Computed values

[HSEsol] SSeZr (space group P3̄m1, No. 164): theoretical bandgap = 0.6 eV; vs experiment: band gap = 1.46 eV (single crystal, n-type, approximate)
[PBEsol] TaWTe4, sheet: near-Fermi-level density of states (DOS, window half-width ≈ 0.2 eV) = 0.668 states/eV per atom